Simulation summary

When AlBr_ads + H_ads → Al_ads + HBr_ads on the (110) surface of molybdenum is calculated with RPBE//rev-vdW-DF2 (remark: this method puts whole depositions too far uphill), the ΔE_rxn (species adsorbed separately) is 2.37 eV.
When an O atom (bonded to 1 In, 1 Ga and 3 Zn; 3.32 Å from the defect) at an O vacancy (charge +2; the missing O was bonded to 1 Ga and 3 Zn; nearest metals Zn at 2.1 Å, Zn at 2.6 Å, Zn at 2.7 Å, Ga at 2.9 Å and In at 3.5 Å) in amorphous InGaZnO₄ is calculated with LAK on r2SCAN geometries (remark: such values missed their lab check; a learned potential made the glass), the nuclear quadrupole coupling constant C_Q of ¹⁷O is -3.44 MHz.
When the reaction Zn (adatom) + In (top layer) → Zn (top layer) + In (adatom) (an adatom's exchange into the top layer) on clean (110) face of InP (periodic surface cell, 1.47 nm²) is calculated with r2SCAN+rVV10 (remark: not checked against measurements), the activation energy barrier (E_a) is 1.09 eV and the reverse activation barrier E_a(rev) is 1.48 eV.
We ran HSE06 on r2SCAN geometries on an O atom (bonded to 1 In and 2 Ga; 3.03 Å from the defect) at interstitial H (charge +1; as a hydroxyl; nearest metals Ga at 2.4 Å, In at 2.4 Å, Zn at 2.5 Å, Ga at 2.6 Å and Ga at 2.9 Å) in amorphous In-Ga-Zn oxide (In:Ga:Zn = 2:3:1) (remark: such values missed their lab check; a learned potential made the glass) and found that its nuclear quadrupole coupling constant C_Q of ¹⁷O is 5.95 MHz.
When the (100) boundary between ferroelectric domains with polarizations 180° apart in tetragonal Pb₀.₈₃₃Sr₀.₁₆₇TiO₃ (single random configuration of 180 sites) is calculated with LDA on r2SCAN+rVV10 geometries (remark: not checked against measurements; may not be converged with the cell's length), the average barrier to domain-wall displacement by one step with the wall constrained to stay planar is 68 mJ/m².
When an In atom (bonded to 6 O; 2.67 Å from the defect) at an O vacancy (charge +2; the missing O was bonded to 3 In and 1 Zn; nearest metals Zn at 2.1 Å, In at 2.4 Å, In at 2.7 Å, In at 2.8 Å and Ga at 3.2 Å) in amorphous In-Ga-Zn-O (In:Ga:Zn = 4:1:1) is calculated with r2SCAN (remark: such values missed their lab check, which had only other elements; a learned potential made the glass; includes a lasting rearrangement of the glass), the C_Q (e²qQ/h) of ¹¹⁵In is 135 MHz and the EFG tensor asymmetry is 0.43.
When an O atom (neighbours Zn at 1.94 Å (which has 4 O), In at 2.05 Å (5 O), In at 2.16 Å (5 O)) in amorphous In-Ga-Zn-O (In:Ga:Zn = 4:2:3) (quenched sample no. 1, free of defects, convolved with a 1 eV broadening function, energies calibrated on the observed peak of ZnO) is calculated with r2SCAN with half a core hole (remark: such values missed their lab check; a learned potential made the glass), the O K-edge absorption threshold (taken at a cross-section of 0.25 Mb) is 531.42 eV, the centroid energy of the O K-edge absorption spectrum between 528 and 548 eV is 538.39 eV, the O K-edge XAS peak position (1st of 5 peaks) is 533.2 eV, the energy of the 2nd of 5 maxima in the oxygen K-edge X-ray absorption spectrum is 535.3 eV, the oxygen K-edge NEXAFS peak position (3rd peak out of 5) is 537.5 eV and the O K-edge NEXAFS peak position (4th of 5) is 543.6 eV.
When a C atom occupying a Si lattice site (CSi) in ZrSi (Cmcm) is calculated with RPBE (remark: not checked against measurements), the formation energy relative to the most stable C site in the extreme Zr-rich limit, where a native defect has zero formation energy is 0.00 eV, the formation energy relative to the most stable C site in the extreme Si-rich limit, where a native defect has zero formation energy is 1.70 eV and the ΔE_f relative to the most stable C site (midpoint chemical potentials) is 0.00 eV.
When the reaction N2O* → NO* + N* on Rh(111) is calculated with rev-vdW-DF2, the d_TS(N–N) of the breaking bond is 1.62 Å, the ν_imag of the transition state (magnitude, slab frozen) is 314 1/cm, the transition-state net Bader charge of the adsorbate is -0.92 e and the zero-point energy correction to the forward activation energy is -0.05 eV.
We ran r2SCAN+rVV10//rev-vdW-DF2 on the cyclic adsorbate cyclo[CCCH₂CH₂CCHCH₂CH] on a Ru(0001) slab (remark: the same calculation in rev-vdW-DF2 missed its lab check) and found that its energy of formation from CH₄(g) and H₂(g) is 7.70 eV.
When the isolated neutral O–Mn diatomic system (lowest-energy electronic solution found, classical scattering integral over the repulsive part of the pair potential, energy as E_CM) is calculated with scalar-relativistic CCSD(T) (remark: not checked against measurements), the momentum transfer cross-section σ_mt at a collision energy of 100 eV is 1.96 Å², the momentum transfer cross-section σ_mt at a collision energy of 300 eV is 1.16 Å², the momentum transfer cross-section σ_mt at a collision energy of 1000 eV is 0.583 Å² and the momentum transfer cross-section σ_mt at a collision energy of 3000 eV is 0.247 Å².
We ran rev-vdW-DF2 on solid Al(C3H9As)Br3 (C3H9As has SMILES C[As](C)C) (molecular crystal, space group P21/m, 2 formula units per primitive cell, hypothetical packing copied from the Ga analogue) and found that its mass per unit volume is 2.469 g/cc, its length of the crystallographic unique axis is 10.651 Å and its lowest optic mode frequency at the Brillouin-zone centre is 25 1/cm.
In experiments on GaAs (F-43m), the defect level above the valence band is 0.16 eV (for Co, acceptor) and the defect level above the valence band is 0.14 eV (for Co, acceptor, optical ionization energy, infrared photoionization absorption). When a Co atom occupying a Ga lattice site (CoGa) in zinc-blende GaAs is calculated with DD-RSH-CAM (remark: spin-orbit coupling matters here, and is left out; may be too deep; less sure for a partly filled d or f shell; this method missed its lab check), the transition level ε(−/0) measured from the VBM is 0.17 eV and the transition level ε(−/0) measured down from the CBM is 1.40 eV.
We ran r2SCAN on an O atom (bonded to 4 Zn; 2.93 Å from the defect) at an O vacancy (charge 0; the missing O was bonded to 1 Ga and 2 Zn; nearest metals Zn at 1.6 Å, Ga at 1.6 Å, Zn at 2.2 Å, Zn at 2.6 Å and Ga at 3.3 Å) in amorphous In-Ga-Zn-O (In:Ga:Zn = 1:3:6) (remark: not checked against measurements; a learned potential made the glass; with the core hole its sign may differ) and found that its initial-state O 1s core-level shift (CLS) from the mean O binding energy in the defect-free film is -0.04 eV and its O 1s binding energy shift without final-state effects, relative to the same atom in the absence of the defect is 0.38 eV.
In the lab, ScN (Fm-3m) shows a band gap of 0.9 eV. We ran rev-vdW-DF2 on rock-salt ScN (Fm-3m) (remark: on a k-mesh that can miss the band edges) and found that its calculated E_g is 0.00 eV.
When the aqueous cleavage of the Si-B bond of Si(OH)3-BH3⁻ (a cluster model of boron-doped silicon) by water (direct mechanism in pure water, no adduct, 3 extra explicit H2O) is calculated with DLPNO-CCSD(T)/CBS//B3LYP-D4 plus ωB97M-V/SMD solvation (remark: this method missed its lab check), the Gibbs free energy of the reactant complex relative to the separated reactants at 25 °C is 15.9 kJ/mol, the Gibbs energy of the first transition state relative to the separated reactants (2 H transfers, 25 °C) is 149.5 kJ/mol, the free energy of INT1 (bond still intact) relative to isolated reactants at 25 °C is 76.7 kJ/mol, the relative Gibbs energy of TS2 (2 H transfers, 25 °C, separated reactants = 0) is 79.5 kJ/mol, the Gibbs energy of the second intermediate relative to the separated reactants (with the bond whole, 25 °C) is 30.9 kJ/mol and the Gibbs energy of the third transition state relative to the separated reactants (Si-O forms, Si-B breaks and 3 H transfers, 25 °C) is 64.0 kJ/mol.
When a Si vacancy (VSi) in β-Si₃N₄ (charge 0, spin 1, about Cs symmetry, nucleus: Si with 4 N at 1.71 to 1.74 Å, 1.71 Å from the atom with the most spin, mean of 2 alike) is calculated with r2SCAN on HSE06 geometries (remark: the isotropic part lacks core polarization), the ²⁹Si isotropic hyperfine coupling constant is 15.2 MHz and the axial component b of the ²⁹Si hyperfine tensor (A∥ = a + 2b) is -0.25 MHz.
When gas-phase negative ion formation via e⁻ + CClI → CI⁻ + Cl is calculated with PBE0-D3(BJ)//ωB97X-D3(BJ) (remark: not checked against measurements), the thermochemical threshold at 0 K is 1.64 eV.
When interstitial Mo in wurtzite BeO (P63mc) is calculated with r2SCAN (remark: the spin is unsure; a lower state may be missing), the on-site magnetic moment of Mo in the +2 charge state, integrated over the PAW sphere is 1.60 μB and the on-site magnetic moment of Mo in the +1 charge state, integrated over the PAW sphere is 0.82 μB.
We ran r2SCAN on an O atom (of a hydroxyl; neighbours Zn at 1.95 Å (which has 4 O), Zn at 1.98 Å (4 O), In at 2.28 Å (4 O); H at 1.030 Å; 1.03 Å from the defect) at interstitial H (charge -1; as a hydroxyl; nearest metals Zn at 2.3 Å, Zn at 2.3 Å, Zn at 2.4 Å, Zn at 2.5 Å and Zn at 2.7 Å) in amorphous InZnO_x (In/Zn = 1/3) (remark: not checked against measurements; a learned potential made the glass; it may ionize in a larger cell; metals trap two of the electrons, and in HSE06 such forms are almost never as stable as charge +1; includes a lasting rearrangement of the glass; without the cell's charged background, about 0.2 eV higher per unit of positive charge; with the core hole its sign may differ) and found that its initial-state O 1s core-level shift (CLS) from the mean O binding energy in the defect-free film is 0.02 eV and its O 1s binding energy shift without final-state effects, relative to the same atom in the absence of the defect is -0.06 eV.
We ran a collision-limit estimate on ωB97M(2)//PBE0-D3(BJ) on the gas-phase reaction CaEt2 → CaEt + Et (remark: not checked against measurements) and found that its log10(k∞,max/s⁻¹) at 200 °C is -0.4, its log10(k∞,max/s⁻¹) at 300 °C is 2.9 and its log10(k∞,max/s⁻¹) at 400 °C is 5.3.
We ran LDA on wurtzite AlN with Si on 6.25% of the cation sites and compensating vacancies on 2.08% of the cation sites (stress-free, one quasi-random Al44Si3N48 cell) (remark: the same calculation in r2SCAN+rVV10 missed its lab check) and found that its high-frequency dielectric constant perpendicular to the c axis is 4.47 and its ε_∞,∥ is 4.68.
We ran rev-vdW-DF2//r2SCAN+rVV10 on H2S adsorbed on α-cristobalite SiO2(101) with 2.4 OSiMe3 and 2.4 OH per nm² (coverage 0.61 per nm², intact) (remark: not checked against measurements; one of several forms of this termination) and found that its binding energy to the surface (negative if bound) is -0.45 eV.
We ran r2SCAN+rVV10//rev-vdW-DF2 on SiH₃* → SiH₂* + H* on W(110) (remark: not checked against measurements) and found that its ΔE_rxn (species adsorbed separately) is -0.47 eV.